{"formula": "MnCr2VTe6", "sg": "I41/amd, tetragonal", "xc": "r²SCAN", "magnetization μ_0M (r2SCAN) [T]": 0.50}